First-principles data

germanium on the hafnium site near the interface of a-HfO2 on a-SiO2, 0.1 Å into the amorphous HfO2 from interface 2, at a site bonded to 7 O by r²SCAN (remark: one site in one model; includes a wider rearrangement of the stack; not converged with the cell's size; the same calculation in HSE06 missed its lab check) → trap energy ET − EV for the 0/-2 transition, with respect to the a-HfO2 valence band 2.28 eV